Simulation summary

Q: What does GGA-PBE give for the C40 chromium disilicide(0001) surface (10.6 Å slab) (remark: doubtful)?
A: The vacuum work function is 4.24 eV.
When CrSi2 (P6222) is measured, the work function is 3.9 eV (approximate mid-value of reported values).

Q: What does r²SCAN give for a neutral Ti-on-Si antisite (site 2 of 2) in TiSi3O8 [Cmmm] (24-atom cell)?
A: The theoretical width of the largest electronic gap close to EF is 2.187 eV and the theoretical HOMO-LUMO gap is 2.187 eV.

Q: What does r2SCAN+rVV10 give for a neutral silicon-site vacancy (V_Si) (site 1 of 2) in ordered Hf₀.₅Zr₀.₅SiO₄ [I4̄m2, no. 119] (supercell of 36 atoms)?
A: The total spin magnetic moment of the cell is 4 μB and the largest atomic spin magnetic moment is 0.760 μB.

Task: estimate the revPBE+D3 result for a 2D form of β-gallium monosulfide [P6₃/mmc, no. 194] (4 ML).
Answer: E_vac − E_VBM 5.50 eV
Measurements on GaS (P63/mmc) find an ionisation energy of 6.5 eV.

Q: What does HSE06 give for the (001) surface plane of karrooite (magnesium dititanate) [Cmcm, no. 63] (10.1 Å slab)?
A: The E_vac − E_VBM is 7.21 eV.

Task: estimate the GGA-PBEsol result for a neutral Si interstitial in ZnSiN2 [P3m1] (under -0.75% of biaxial strain in the (0001) plane (on the ordered crystal's own axes), 36-atom cell).
Answer: maximum host-atom displacement 1.757 Å

Task: estimate the r²SCAN result for a neutral oxygen-site vacancy (V_O) (next to 2 Ga, 1 Mg and 1 Sc) in MgScGaO₄ [Imma, no. 74] (28-atom supercell, referenced to the pure elements).
Answer: defect formation energy 5.98 eV

Task: estimate the r2SCAN+D3(BJ) result for W2SSe3 [C2/m].
Answer: unit-cell parameter a 26.43 Å, b 3.266 Å, unit-cell parameter c 5.652 Å, ρ 8.855 g/cm³, mean NN distance 2.466 Å and cell angle beta (conventional cell) 101.9 deg

Task: estimate the WC result for V₆As₅P [P6̄2m, no. 189].
Answer: D(E) averaged from about 0.4 eV below to about 0.4 eV above EF 0.715 states/eV per atom

Q: What does PBE+D3(BJ) give for the gallium monoarsenide(110) surface (14.2 Å slab) (remark: doubtful: it includes the strain energy of another functional's geometry)?
A: The specific surface energy is 0.81 J/m².
In experiments on it, the surface energy is 0.86 J/m² (zinc-blende, (110) face).

Task: estimate the vdW-DF2 result for a sheet of WTeS [C2/m] (1 layer).
Answer: electron effective mass 0.36 mₑ

Task: estimate the GGA-PBEsol result for the Fe₃Co(100) surface [Pmma, no. 51] (4.0 Å slab).
Answer: mean NN distance 2.367 Å, slab thickness between the outermost nuclei 2.030 Å and shortest interatomic distance 2.344 Å

Q: What does PBE+D3(BJ) give for Hf₂ZrSe₆ [C2/m, no. 12]?
A: The enthalpy of formation is -1.34 eV per atom.

Task: estimate the GGA-PBEsol result for the (11-20) surface of TaRu [R-3m] (8.7 Å film).
Answer: specific surface energy 2.52 J/m²

Q: What does GGA-PBEsol give for the layered hexagonal aluminium nitride(0001) surface (10.5 Å slab)?
A: The electron affinity is 1.97 eV.
When AlN (wurtzite, P63mc) is measured, the electron affinity is 1.9 eV (298 K).

Task: estimate the HSE06 result for the ScCu₃In₂O₆(010) surface [C2/m, no. 12] (14.8 Å slab).
Answer: electron affinity 3.06 eV

Q: What does GGA-PBEsol give for the (11-20) surface of Al3P2As [P3m1] (7.8 Å film)?
A: The specific surface energy is 0.90 J/m².

Task: estimate the LDA result for a neutral molybdenum-site vacancy (V_Mo) in a sheet of moly disulfide (+1.5% in-plane biaxial strain, 36-atom supercell).
Answer: E_vac − E_VBM 5.87 eV

Q: What does GGA-PBE give for AlIn₅N₆ [P31m, no. 157] (remark: doubtful: it includes the strain energy of another functional's geometry)?
A: The E_mix (ref. AlN and InN, both P63mc) is 20.65 meV per atom.

Q: What does B3LYP give for ordered AlAs₀.₈₇₅Sb₀.₁₂₅ [C2, no. 5]?
A: The theoretical width of the largest electronic gap close to EF is 2.576 eV and the theoretical HOMO-LUMO gap is 2.576 eV.

Task: estimate the r²SCAN result for the AuLiGa(110) surface [F4̄3m, no. 216] (10.6 Å slab).
Answer: specific surface energy 0.68 J/m²

Task: estimate the PBE+D3(BJ) result for yttrium oxide iodide [P4/nmm, no. 129].
Answer: volume per atom 23.2 Å³ per atom

Task: estimate the LDA result for the Heusler Ni₂MnSn(110) surface [Fm3̄m, no. 225] (8.6 Å slab).
Answer: net spin moment 1.07 μB per atom

Q: What does GGA-PBEsol give for selenium on the phosphorus site (Se_P) in LaRu₂P₂ [I4/mmm, no. 139] (1 in every 10 substituted)?
A: The substitutional energy is 1.11 eV.

Task: estimate the GGA-PBEsol result for the (111) surface of GdPd3 [Pm-3m] (4.7 Å film).
Answer: D(E) averaged from about 0.2 eV below to about 0.2 eV above EF 0.489 states/eV per atom and largest atomic spin magnetic moment 6.799 μB

Q: What does LDA give for a (111) film of Au (about 12 Å thick, with Fe for the outermost Au)?
A: The D(E) averaged from about 0.2 eV below to about 0.2 eV above EF is 1.102 states/eV per atom, the degree of spin polarisation around EF is -72.75 % and the largest atomic spin magnetic moment is 2.851 μB.

Task: estimate the r²SCAN result for a neutral silicon-site vacancy (V_Si) in ordered TiPtGe₀.₅Si₀.₅ [R3m, no. 160] (24-atom supercell, referenced to the pure elements).
Answer: defect formation energy 4.19 eV

Task: estimate the GGA-PBE result for the indium metal(101) surface [I4/mmm, no. 139] (16.2 Å slab).
Answer: vacuum work function 3.63 eV
Experimentally, In (tetragonal, In type, I4/mmm) has a work function of 4.08 eV.

Task: estimate the GGA-PBEsol result for the half-Heusler TiPtGe(110) surface (6.3 Å slab).
Answer: vacuum work function 4.36 eV

Q: What does LDA give for indium on the aluminum site (In_Al) in W₃AlC₂ [P6₃/mmc, no. 194] (16.7% In substitution)?
A: The unit-cell parameter a is 3.039 Å, the unit-cell parameter c is 18.45 Å, the average distance from the impurity site to the 12 nearest atoms is 2.959 Å and the ΔV/V (per-atom volumes) is 0.958 %.

Task: estimate the LDA result for a 2D form of ordered W₀.₅Mo₀.₅Te₂ [Pmma, no. 51] (3 ML).
Answer: E_vac − E_VBM 4.99 eV

Q: What does r²SCAN give for the PaPt₃(0001) surface [P6₃/mmc, no. 194] (7.5 Å slab)?
A: The D(E) averaged from about 0.2 eV below to about 0.2 eV above EF is 0.928 states/eV per atom.